Simulation summary

According to optB88-vdW+U, InGaZnO4 (space group Imma) has an atomic volume of 11.6 A^3/atom.

At the PBEsol level, Ca3Sc2O6 (space group I4/mmm) shows a lowest Γ-point phonon frequency excluding acoustic modes (imaginary reported as negative) of -108.1 cm^-1, an average high-frequency dielectric constant of 4.149, a directionally averaged long-wavelength refractive index of 2.037 and a double refraction (ne − no) of -0.008.

At the PBEsol+U level, MgZnHfO4 (space group Cm) shows a calculated band gap Eg of 3.52 eV.

According to PBEsol, SnMgPbTe₃ (space group Imm2, #44) has a lowest Γ-point phonon frequency excluding acoustic modes (imaginary reported as negative) of 39.89 cm^-1.

According to PBEsol, ZrCu₄S₄ (space group I4̄2m, #121) has an atomic volume of 17.8 A^3/atom.

At the PBEsol+DMFT level, NiCrSe₂ (space group P3̄1m, #162) (remark: not the ground state) shows a calculated band gap Eg of 0.00 eV.

At the optB86b-vdW level, Bi₂Mn (space group Pnnm, #58) (remark: not the ground state) shows a net magnetization of 0.89 Bohr magnetons per atom.

According to PET-OMat-S (machine-learned potential), AuSn2 (space group R-3m) (+1.5% shear strain between [11-20] and [0001]) (remark: doubtful: this method may have relaxed the cell to another structure than the given one) has a lowest Γ-point phonon frequency excluding acoustic modes (imaginary reported as negative) of 89.54 cm^-1.